Relaxed structures from a DFT study of As on Si's site next to interstitial N in SiC (P63mc)

They can include metastable forms and reference structures, such as a clean host or a free molecule. Learned potentials proposed many of the starting structures, and made any amorphous part.

A periodic cell (AsC200NSi199, charge +1, net moment 1 μB), relaxed in DD-r2SCAN (15.1% exact exchange):
401
Lattice="15.3472 0 0 -7.6736 13.2911 0 0 0 20.0951" pbc="T T T"
Si 3.069 0 0.001
Si 6.138 0.001 0.001
Si 9.208 0.001 0.001
Si 12.278 0 0.001
Si 4.604 2.66 0.001
Si 7.673 2.659 0.004
Si 10.742 2.66 0.001
Si 6.138 5.318 0
Si 9.208 5.318 0
Si 7.673 7.974 0
Si -6.139 10.631 0.002
Si 6.139 10.631 0.002
Si -7.674 13.29 0.001
C 0 0.002 1.884
C 3.067 0.004 1.885
C 6.138 0.006 1.885
C 9.209 0.006 1.885
C 12.279 0.004 1.885
C -1.535 2.662 1.88
C 1.534 2.662 1.88
C 4.603 2.663 1.884
C 7.673 2.662 1.887
C 10.743 2.663 1.885
C -3.071 5.323 1.877
C 0 5.327 1.874
C 3.071 5.323 1.877
C 6.138 5.321 1.884
C 9.208 5.321 1.884
C -4.605 7.979 1.881
C -1.541 7.987 1.867
C 1.54 7.986 1.867
C 4.604 7.979 1.881
C 7.673 7.978 1.884
C -6.14 10.636 1.886
C -3.072 10.64 1.88
C 0 10.641 1.877
C 3.072 10.639 1.88
C 6.139 10.636 1.886
Si 0 1.775 2.505
Si 3.069 1.777 2.508
Si 6.137 1.778 2.514
Si 9.208 1.778 2.512
Si 12.277 1.777 2.507
Si -1.537 4.437 2.496
Si 1.537 4.437 2.497
Si 4.603 4.436 2.51
Si 7.673 4.435 2.512
Si 10.743 4.436 2.509
Si -3.069 7.096 2.503
Si 0 7.113 2.479
Si 3.069 7.095 2.504
Si 6.138 7.093 2.511
Si 9.208 7.093 2.51
Si 7.673 9.749 2.512
Si -4.604 9.751 2.51
Si -1.536 9.758 2.501
Si 1.535 9.758 2.501
Si 4.604 9.751 2.51
Si -6.139 12.408 2.512
Si -3.071 12.412 2.51
Si -0.001 12.413 2.509
Si 3.07 12.411 2.509
Si 6.139 12.408 2.512
C 0 1.776 4.398
C 3.068 1.78 4.4
C 6.136 1.783 4.406
C 9.209 1.782 4.405
C 12.278 1.78 4.4
C -1.534 4.443 4.385
C 1.533 4.443 4.384
C 4.601 4.438 4.402
C 7.673 4.437 4.403
C 10.744 4.438 4.401
C -3.067 7.099 4.396
C -0.001 7.138 4.35
C 3.066 7.098 4.397
C 6.137 7.094 4.402
C 9.209 7.094 4.402
C -4.604 9.754 4.401
C -1.537 9.769 4.39
C 1.536 9.768 4.39
C 4.603 9.753 4.401
C 7.673 9.751 4.404
C -6.14 12.41 4.405
C -3.072 12.417 4.4
C -0.001 12.42 4.4
C 3.07 12.416 4.399
C 6.14 12.41 4.405
Si 0 5.379 4.938
Si 0.001 0.003 5.021
Si 3.068 0.008 5.022
Si 6.137 0.011 5.021
Si 9.208 0.01 5.02
Si 12.278 0.006 5.017
Si -1.535 2.665 5.001
Si 1.536 2.666 5.005
Si 4.6 2.668 5.026
Si 7.672 2.667 5.023
Si 10.744 2.667 5.02
Si -3.067 5.327 5.011
Si 3.066 5.324 5.016
Si 6.137 5.323 5.022
Si 9.208 5.323 5.02
Si -4.604 7.982 5.018
Si -1.535 8.002 5
Si 1.535 8.001 5.001
Si 4.602 7.981 5.019
Si 7.673 7.978 5.021
Si -6.139 10.636 5.022
Si -3.071 10.647 5.016
Si -0.001 10.649 5.013
Si 3.07 10.645 5.015
Si 6.138 10.635 5.021
C -0.001 5.44 6.776
C 0.001 -0.001 6.917
C 3.064 0.011 6.908
C 6.136 0.012 6.907
C 9.21 0.012 6.907
C 12.281 0.009 6.906
C -1.517 2.675 6.907
C 1.516 2.675 6.902
C 4.591 2.667 6.916
C 7.672 2.666 6.91
C 10.752 2.667 6.913
C -3.064 5.326 6.905
C 3.063 5.323 6.908
C 6.136 5.32 6.908
C 9.21 5.32 6.908
C -4.602 7.98 6.905
C -1.54 8.016 6.885
C 1.539 8.015 6.885
C 4.602 7.979 6.905
C 7.673 7.975 6.907
C -6.138 10.634 6.908
C 3.071 10.65 6.9
C 6.138 10.633 6.909
C -3.072 10.651 6.9
C 0 10.655 6.899
Si 0.005 3.69 7.331
Si 1.531 0.891 7.543
Si 4.6 0.892 7.537
Si 7.672 0.893 7.535
Si 10.745 0.891 7.533
Si 13.818 0.885 7.515
Si 6.132 3.549 7.536
Si 9.209 3.549 7.533
Si 3.047 3.55 7.544
Si 12.295 3.554 7.514
Si 4.601 6.206 7.534
Si 7.672 6.203 7.535
Si 10.743 6.208 7.53
Si -1.54 6.254 7.495
Si 1.541 6.253 7.497
Si -3.074 8.883 7.526
Si 0 8.888 7.523
Si 3.073 8.881 7.526
Si 6.138 8.857 7.534
Si 9.208 8.859 7.533
Si -4.605 11.525 7.534
Si -1.537 11.532 7.532
Si 1.535 11.531 7.531
Si 4.604 11.52 7.531
Si 7.674 11.51 7.535
N -0.002 4.159 8.96
C 13.772 0.742 9.43
C 1.576 0.775 9.439
C 4.605 0.88 9.432
C 7.674 0.888 9.428
C 10.744 0.879 9.431
C 3.036 3.523 9.446
C 6.133 3.541 9.429
C 9.21 3.542 9.428
C 12.28 3.544 9.431
C 4.596 6.191 9.424
C 7.673 6.193 9.426
C 10.749 6.191 9.423
C -1.57 6.307 9.398
C 1.573 6.304 9.398
C 6.138 8.842 9.425
C 9.208 8.843 9.424
C -3.083 8.883 9.418
C 0.001 8.89 9.418
C 3.083 8.881 9.417
C -4.595 11.488 9.426
C -1.536 11.526 9.425
C 1.537 11.526 9.425
C 4.595 11.483 9.424
C 7.672 11.479 9.427
C 0.028 3.049 9.723
Si 3.049 5.32 10.043
Si 6.134 5.312 10.048
Si 9.209 5.314 10.049
Si -3.049 5.351 10.048
Si 0.003 5.549 9.965
Si -4.601 7.972 10.044
Si -1.552 8.039 10.041
Si 1.554 8.034 10.041
Si 4.6 7.966 10.044
Si 7.673 7.962 10.047
Si -3.065 10.632 10.049
Si -0.001 10.65 10.046
Si 3.063 10.627 10.048
Si 9.216 10.607 10.049
Si 6.142 0.001 10.051
Si 10.714 2.643 10.062
Si 4.606 2.651 10.056
Si 7.668 2.656 10.05
Si 6.134 10.605 10.05
Si -4.567 13.23 10.059
Si 4.552 13.212 10.065
Si 7.699 13.219 10.065
Si 1.526 13.29 10.052
Si 1.665 2.468 10.17
As 13.694 2.477 10.169
C 0 5.28 11.85
C 4.608 2.646 11.942
C 10.741 2.646 11.942
C 7.674 2.654 11.933
C -3.064 5.308 11.925
C 3.064 5.307 11.925
C 6.137 5.309 11.932
C 9.21 5.309 11.931
C -1.533 7.975 11.925
C 1.534 7.974 11.925
C 4.601 7.965 11.928
C 7.674 7.964 11.931
C 10.746 7.965 11.928
C -3.064 10.622 11.934
C 0 10.632 11.932
C 3.064 10.622 11.934
C 6.136 10.618 11.934
C 9.211 10.617 11.933
C -4.59 13.267 11.947
C -1.532 13.286 11.937
C 1.533 13.285 11.937
C 4.591 13.267 11.947
C 7.674 13.266 11.943
C 1.575 2.599 12.016
C 13.772 2.597 12.056
Si 1.543 4.408 12.545
Si 0.002 7.08 12.54
Si 0.025 1.723 12.615
Si 3.108 1.735 12.615
Si 12.224 1.724 12.632
Si 6.144 1.765 12.568
Si 9.197 1.764 12.57
Si -1.537 4.433 12.558
Si 4.604 4.422 12.562
Si 7.672 4.425 12.563
Si 10.741 4.424 12.565
Si -3.066 7.088 12.559
Si 3.067 7.081 12.557
Si 6.137 7.08 12.561
Si 9.209 7.082 12.561
Si -4.599 9.736 12.563
Si -1.53 9.743 12.566
Si 1.53 9.741 12.565
Si 4.599 9.734 12.563
Si 7.674 9.733 12.564
Si -6.126 12.382 12.574
Si -3.058 12.388 12.573
Si -0.001 12.4 12.567
Si 3.055 12.384 12.575
Si 6.132 12.381 12.574
C -1.531 4.418 14.441
C 1.531 4.419 14.438
C -3.068 7.08 14.445
C 0 7.07 14.431
C 3.068 7.08 14.445
C 6.138 7.082 14.449
C 9.209 7.082 14.449
C 0 1.753 14.479
C 3.086 1.753 14.485
C 6.142 1.766 14.456
C 9.205 1.766 14.457
C 12.261 1.752 14.491
C 4.603 4.421 14.451
C 7.674 4.425 14.451
C 10.745 4.421 14.451
C -4.602 9.738 14.451
C -1.532 9.738 14.452
C 1.532 9.738 14.452
C 4.602 9.738 14.451
C 7.674 9.739 14.452
C -6.136 12.394 14.46
C -3.064 12.394 14.459
C 0 12.399 14.455
C 3.064 12.393 14.46
C 6.136 12.394 14.46
Si 1.542 2.648 15.082
Si 13.808 2.646 15.085
Si 4.613 2.652 15.087
Si 7.672 2.654 15.079
Si 10.731 2.653 15.091
Si 0.003 5.306 15.069
Si 3.068 5.309 15.068
Si 6.138 5.311 15.073
Si 9.207 5.311 15.074
Si 12.278 5.31 15.07
Si -1.533 7.965 15.065
Si 1.534 7.965 15.065
Si 4.603 7.966 15.071
Si 7.673 7.966 15.073
Si 10.743 7.967 15.072
Si -3.066 10.623 15.077
Si 0 10.627 15.076
Si 3.066 10.621 15.077
Si 6.137 10.62 15.077
Si 9.21 10.621 15.077
Si -4.597 13.274 15.091
Si -1.532 13.285 15.08
Si 1.531 13.284 15.08
Si 4.597 13.27 15.095
Si 7.674 13.271 15.09
C 0 5.31 16.949
C -1.533 7.969 16.948
C 1.533 7.969 16.948
C 1.536 2.654 16.96
C 4.608 2.656 16.965
C 7.673 2.656 16.96
C 10.739 2.656 16.967
C 13.811 2.654 16.961
C 3.068 5.311 16.951
C 6.139 5.312 16.955
C 9.208 5.312 16.956
C 12.279 5.311 16.951
C 4.603 7.969 16.953
C 7.673 7.969 16.955
C 10.743 7.969 16.953
C -3.069 10.628 16.957
C 0 10.63 16.956
C 3.069 10.628 16.957
C 6.138 10.626 16.959
C 9.209 10.626 16.958
C -4.603 13.282 16.967
C -1.534 13.288 16.96
C 1.534 13.288 16.96
C 4.603 13.282 16.969
C 7.674 13.282 16.965
Si 1.536 0.88 17.59
Si 4.605 0.882 17.591
Si 7.673 0.884 17.589
Si 10.741 0.882 17.592
Si 13.812 0.879 17.591
Si 0.001 3.541 17.585
Si 3.071 3.542 17.587
Si 6.14 3.543 17.591
Si 9.205 3.543 17.591
Si 12.276 3.542 17.588
Si -1.534 6.199 17.579
Si 1.535 6.199 17.579
Si 4.604 6.198 17.582
Si 7.673 6.199 17.585
Si 10.743 6.199 17.582
Si -3.069 8.856 17.58
Si 0 8.858 17.579
Si 3.069 8.856 17.58
Si 6.138 8.854 17.585
Si 9.208 8.855 17.585
Si -4.604 11.511 17.59
Si -1.535 11.516 17.586
Si 1.534 11.515 17.586
Si 4.604 11.51 17.591
Si 7.674 11.51 17.59
C 1.534 0.886 19.476
C 4.604 0.887 19.478
C 7.673 0.887 19.477
C 10.743 0.886 19.478
C 13.813 0.886 19.476
C 0 3.545 19.472
C 3.069 3.545 19.474
C 6.139 3.545 19.478
C 9.207 3.545 19.478
C 12.277 3.545 19.475
C -1.536 6.204 19.467
C 1.535 6.203 19.467
C 4.604 6.203 19.471
C 7.673 6.202 19.474
C 10.742 6.203 19.471
C -3.072 8.862 19.467
C 0 8.862 19.467
C 3.071 8.862 19.467
C 6.139 8.86 19.474
C 9.208 8.86 19.474
C -4.606 11.518 19.477
C -1.536 11.52 19.474
C 1.535 11.52 19.474
C 4.605 11.518 19.477
C 7.673 11.517 19.477
Si -1.535 2.659 20.092
Si 1.535 2.659 20.092
Si -3.07 5.319 20.09
Si 0 5.319 20.087
Si 3.07 5.319 20.09
Si -4.605 7.975 20.092
Si -1.538 7.979 20.083
Si 1.537 7.978 20.083
Si 4.604 7.975 20.092
Si -3.071 10.634 20.093
Si 0 10.635 20.09
Si 3.07 10.633 20.093

A periodic cell (AsC200NSi199), relaxed in DD-r2SCAN (15.1% exact exchange):
401
Lattice="15.3472 0 0 -7.6736 13.2911 0 0 0 20.0951" pbc="T T T"
Si -0.001 0.004 0
Si 9.206 0.004 0
Si 12.276 0.004 0
Si -1.538 2.661 -0.001
Si 10.739 2.662 0
Si -1.536 7.976 0
Si 1.533 7.977 -0.002
Si -3.069 10.637 0
Si -0.001 10.635 0
Si 3.067 10.637 -0.002
C -0.002 0.006 1.884
C 3.07 0.005 1.883
C 6.139 0.005 1.882
C 9.204 0.006 1.887
C 12.274 0.006 1.883
C 1.531 2.664 1.881
C 4.601 2.665 1.879
C 7.67 2.671 1.885
C 10.736 2.664 1.887
C 13.807 2.664 1.883
C -3.073 5.322 1.883
C -0.003 5.321 1.883
C 3.066 5.323 1.879
C 6.131 5.333 1.868
C 9.21 5.331 1.871
C -4.603 7.984 1.879
C -1.536 7.979 1.884
C 1.532 7.979 1.883
C 4.598 7.986 1.875
C 7.674 7.987 1.874
C -6.139 10.642 1.881
C -3.069 10.64 1.885
C -0.002 10.636 1.885
C 3.066 10.639 1.882
C 6.137 10.642 1.881
Si -0.005 1.778 2.51
Si 3.064 1.777 2.503
Si 6.135 1.776 2.503
Si 9.203 1.776 2.518
Si 12.272 1.778 2.514
Si -1.54 4.436 2.512
Si 1.531 4.436 2.508
Si 4.601 4.441 2.497
Si 10.738 4.438 2.512
Si 7.672 4.459 2.487
Si -3.072 7.094 2.512
Si -0.003 7.093 2.512
Si 3.067 7.096 2.507
Si 6.136 7.11 2.492
Si 9.208 7.102 2.505
Si -4.604 9.755 2.509
Si -1.536 9.75 2.513
Si 1.533 9.751 2.512
Si 4.602 9.758 2.505
Si 7.673 9.759 2.507
Si -6.14 12.413 2.511
Si -3.068 12.412 2.513
Si -0.002 12.407 2.513
Si 3.067 12.411 2.513
Si 6.136 12.414 2.512
C -0.007 1.78 4.4
C 3.06 1.778 4.395
C 6.133 1.776 4.397
C 9.192 1.774 4.421
C 12.267 1.779 4.402
C -1.541 4.436 4.402
C 1.532 4.437 4.4
C 4.602 4.444 4.394
C 10.734 4.44 4.401
C 7.667 4.487 4.364
C -3.073 7.095 4.402
C -0.002 7.092 4.403
C 3.069 7.097 4.399
C 6.135 7.129 4.38
C 9.209 7.113 4.392
C -1.537 9.748 4.405
C 1.534 9.749 4.404
C -4.604 9.761 4.398
C 4.604 9.762 4.393
C 7.674 9.767 4.397
C -6.138 12.418 4.403
C -3.064 12.415 4.407
C -0.003 12.4 4.404
C 3.066 12.411 4.401
C 6.135 12.417 4.403
Si -0.003 0.009 5.024
Si 3.073 0.007 5.024
Si 6.151 0.001 5.032
Si 12.27 0.009 5.029
Si 1.525 2.665 5.018
Si 4.592 2.662 4.984
Si 7.66 2.717 4.954
Si 10.732 2.668 5.03
Si 13.802 2.663 5.023
Si -0.006 5.32 5.023
Si 3.063 5.327 5.017
Si 9.214 5.349 5.028
Si 12.271 5.323 5.026
Si 6.13 5.369 4.967
Si -4.603 7.991 5.022
Si -1.539 7.976 5.026
Si 1.532 7.978 5.024
Si 4.598 7.998 5.014
Si 7.678 8 5.013
Si -6.137 10.647 5.021
Si -3.069 10.638 5.022
Si -0.002 10.628 5.03
Si 3.07 10.637 5.021
Si 6.138 10.647 5.021
Si 1.526 13.277 5.037
C 7.64 3.061 6.767
C -0.001 0.009 6.908
C 3.081 0.012 6.911
C 12.266 0.006 6.914
C 1.52 2.66 6.903
C 4.552 2.651 6.879
C 10.725 2.661 6.902
C 13.802 2.66 6.906
C -3.07 5.322 6.909
C -0.004 5.315 6.907
C 3.064 5.325 6.905
C 9.252 5.401 6.905
C 6.091 5.481 6.859
C -4.593 8.007 6.905
C -1.538 7.969 6.91
C 1.535 7.969 6.909
C 4.596 8.012 6.898
C 7.675 8.011 6.899
C -3.076 10.627 6.906
C 0 10.608 6.918
C 3.092 10.604 6.903
C 6.141 10.648 6.905
C -6.136 10.651 6.905
C 1.571 13.171 6.908
C -1.529 13.253 6.922
Si 1.535 0.888 7.538
Si 13.803 0.889 7.537
Si -0.015 3.544 7.537
Si 12.265 3.545 7.535
Si 3.027 3.555 7.538
As 6.04 3.706 7.475
Si -1.538 6.198 7.538
Si 1.524 6.201 7.537
Si 10.762 6.246 7.539
Si 4.56 6.276 7.535
Si 7.709 6.255 7.533
Si -0.004 8.842 7.542
Si -3.068 8.864 7.54
Si 3.07 8.859 7.539
Si 6.138 8.882 7.535
Si 9.217 8.882 7.534
Si 1.571 11.441 7.546
Si -4.601 11.524 7.539
Si -1.55 11.474 7.549
Si 4.604 11.523 7.539
Si 7.674 11.529 7.536
Si 4.627 0.865 7.559
Si 10.71 0.88 7.551
Si 9.235 3.611 7.554
Si 7.723 0.524 7.725
N 7.982 2.148 7.793
C 1.538 0.882 9.428
C 4.623 0.867 9.441
C 10.722 0.875 9.442
C 13.81 0.883 9.428
C 0.002 3.538 9.426
C 3.072 3.536 9.421
C 12.285 3.54 9.424
C 6.134 3.551 9.392
C 9.262 3.613 9.439
C -1.532 6.194 9.428
C 1.537 6.191 9.426
C 4.608 6.201 9.419
C 7.68 6.212 9.421
C 10.755 6.22 9.43
C -3.07 8.849 9.43
C 0.002 8.838 9.431
C 3.079 8.838 9.429
C 6.14 8.863 9.425
C 9.211 8.865 9.425
C -4.602 11.514 9.429
C -1.55 11.466 9.439
C 1.56 11.455 9.439
C 4.605 11.513 9.43
C 7.675 11.52 9.427
C 7.68 0.643 9.586
Si 7.734 2.55 9.776
Si 4.603 2.641 10.044
Si 1.533 2.653 10.049
Si 10.742 2.666 10.048
Si 13.811 2.655 10.048
Si 0 5.309 10.049
Si 3.073 5.311 10.047
Si 6.153 5.329 10.047
Si 12.277 5.313 10.047
Si 7.676 7.982 10.047
Si 6.141 10.634 10.05
Si 7.672 13.29 10.049
Si 9.226 5.337 10.065
Si -4.602 7.975 10.053
Si -1.536 7.963 10.052
Si 1.539 7.961 10.052
Si 4.612 7.969 10.052
Si -6.139 10.633 10.05
Si -3.079 10.608 10.059
Si 0.004 10.604 10.057
Si 3.087 10.601 10.06
Si -1.553 13.208 10.124
Si 1.568 13.202 10.122
Si -4.603 13.283 10.054
Si 4.598 13.289 10.051
C 7.676 2.632 11.841
C 1.538 2.653 11.931
C 4.612 2.653 11.919
C 10.745 2.653 11.931
C 13.813 2.653 11.932
C 0.002 5.31 11.932
C 3.073 5.31 11.928
C 6.144 5.305 11.919
C 9.21 5.323 11.941
C 12.279 5.311 11.932
C -1.535 7.967 11.935
C 1.538 7.965 11.934
C 4.611 7.965 11.934
C 7.676 7.973 11.931
C 10.741 7.972 11.937
C -6.138 10.63 11.934
C -3.075 10.621 11.943
C 0.002 10.619 11.941
C 3.081 10.617 11.944
C 6.142 10.629 11.934
C -7.672 13.288 11.932
C -4.604 13.284 11.936
C 4.608 13.284 11.937
C -1.555 13.259 11.982
C 1.561 13.256 11.983
Si 6.163 1.766 12.533
Si 9.196 1.766 12.534
Si 7.681 4.389 12.519
Si 0 1.769 12.56
Si 3.075 1.767 12.557
Si 12.275 1.767 12.561
Si -1.535 4.425 12.56
Si 1.537 4.425 12.559
Si 4.61 4.423 12.552
Si 10.742 4.424 12.558
Si -3.071 7.082 12.562
Si 0.001 7.082 12.562
Si 3.074 7.081 12.561
Si 6.147 7.079 12.558
Si 9.208 7.085 12.567
Si -4.607 9.739 12.568
Si -1.536 9.738 12.567
Si 1.54 9.737 12.567
Si 4.612 9.736 12.567
Si 7.675 9.744 12.562
Si -6.141 12.402 12.563
Si -3.082 12.389 12.588
Si 0.003 12.389 12.58
Si 3.087 12.388 12.588
Si 6.141 12.402 12.562
C 3.072 1.769 14.447
C 6.143 1.768 14.438
C 9.207 1.767 14.439
C 1.536 4.427 14.448
C 4.606 4.425 14.442
C 7.675 4.418 14.428
C 10.744 4.426 14.448
C 3.072 7.084 14.45
C 6.143 7.081 14.446
C 0.001 1.77 14.45
C 12.279 1.767 14.452
C -1.534 4.427 14.45
C -3.07 7.085 14.452
C 0.001 7.085 14.452
C 9.208 7.087 14.454
C -4.606 9.742 14.456
C -1.535 9.742 14.457
C 1.537 9.741 14.456
C 4.609 9.74 14.455
C 7.674 9.744 14.451
C -6.14 12.403 14.453
C -3.077 12.396 14.469
C 0.001 12.395 14.464
C 3.08 12.394 14.47
C 6.141 12.402 14.453
Si 1.537 2.655 15.069
Si 4.611 2.653 15.063
Si 7.675 2.652 15.06
Si 10.739 2.653 15.065
Si 13.812 2.655 15.071
Si 0 5.313 15.07
Si 3.072 5.311 15.067
Si 6.146 5.306 15.059
Si 9.205 5.309 15.06
Si 12.277 5.312 15.07
Si -1.535 7.97 15.073
Si 1.536 7.97 15.072
Si 4.608 7.968 15.07
Si 7.675 7.971 15.07
Si 10.742 7.971 15.073
Si -3.072 10.626 15.08
Si 0.001 10.626 15.078
Si 3.074 10.625 15.079
Si 6.141 10.63 15.073
Si 9.208 10.631 15.073
Si -7.673 13.289 15.072
Si -4.606 13.288 15.076
Si -1.535 13.289 15.069
Si 1.538 13.288 15.07
Si 4.608 13.288 15.078
C 4.605 2.657 16.95
C 7.674 2.657 16.95
C 6.14 5.314 16.947
C 9.207 5.314 16.948
C 0 0.001 16.957
C 3.068 0.001 16.959
C 6.139 0 16.956
C 9.209 0 16.956
C 12.279 0.001 16.961
C -1.535 2.658 16.956
C 1.535 2.658 16.954
C 10.742 2.657 16.952
C -3.07 5.315 16.954
C 0 5.315 16.954
C 3.07 5.315 16.951
C -4.604 7.974 16.956
C -1.535 7.972 16.957
C 1.535 7.972 16.956
C 4.605 7.973 16.953
C 7.673 7.975 16.954
C -6.139 10.634 16.957
C -3.07 10.63 16.961
C 0 10.63 16.96
C 3.07 10.63 16.961
C 6.139 10.634 16.956
Si 1.534 0.887 17.585
Si 4.605 0.887 17.582
Si 7.674 0.887 17.581
Si 10.742 0.887 17.584
Si 13.813 0.887 17.586
Si -0.001 3.544 17.582
Si 3.07 3.543 17.578
Si 6.14 3.543 17.577
Si 9.207 3.543 17.578
Si 12.275 3.543 17.582
Si -1.536 6.201 17.583
Si 1.535 6.201 17.581
Si 4.605 6.201 17.576
Si 7.674 6.202 17.576
Si 10.742 6.201 17.578
Si -3.069 8.859 17.586
Si 0 8.859 17.585
Si 3.069 8.859 17.583
Si 6.139 8.861 17.581
Si 9.208 8.861 17.581
Si -4.604 11.519 17.585
Si -1.534 11.519 17.584
Si 1.535 11.519 17.585
Si 4.604 11.519 17.585
Si 7.673 11.52 17.584
C 1.534 0.889 19.475
C 4.604 0.889 19.473
C 7.673 0.89 19.474
C 10.741 0.889 19.475
C 13.812 0.889 19.476
C -0.002 3.547 19.473
C 3.068 3.547 19.47
C 6.138 3.548 19.469
C 9.207 3.548 19.471
C 12.274 3.546 19.474
C -1.536 6.204 19.474
C 1.532 6.204 19.472
C 4.601 6.207 19.465
C 7.673 6.207 19.466
C 10.743 6.207 19.468
C -3.069 8.864 19.475
C -0.001 8.862 19.475
C 3.066 8.864 19.472
C 6.137 8.865 19.47
C 9.209 8.866 19.471
C -4.604 11.522 19.474
C -1.535 11.522 19.474
C 1.533 11.523 19.475
C 4.602 11.522 19.475
C 7.673 11.523 19.474
Si 3.069 0.003 20.093
Si 6.139 0.003 20.092
Si 1.532 2.662 20.091
Si 4.603 2.662 20.088
Si 7.673 2.663 20.091
Si -3.072 5.319 20.093
Si -0.002 5.319 20.093
Si 3.067 5.32 20.088
Si 6.135 5.324 20.081
Si 9.209 5.323 20.085
Si -4.604 7.979 20.091
Si 4.601 7.98 20.087
Si 7.674 7.981 20.086
Si -6.139 10.638 20.092
Si 6.138 10.638 20.092
